Calculated properties

formula & space group & case & method & remark & result \\
\hline
Cd$_{2}$Hg$_{2}$ZnS$_{5}$ & Cm & - & optB88-vdW & doubtful: it includes the strain energy of another functional's geometry & enthalpy of formation -0.58 eV/atom \\
TiTa$_{5}$C$_{3}$ & R3 & niobium replacing tantalum (NbTa) (site 2 of 3), substituted fraction x = 1/20 & PBEsol & - & substitution energy 0.18 eV \\